Simulation summary

| crystal | space group | system | method | computed widest gap near the Fermi level [eV] | computed gap between filled and empty levels [eV] |
|---|---|---|---|---|---|
| Al$_{3}$As$_{3}$InP | Cm, monoclinic | S atom occupying an As lattice site (SAs) (site 6 of 6), 1 in 18 | PBE | 0.580 | 0.000 |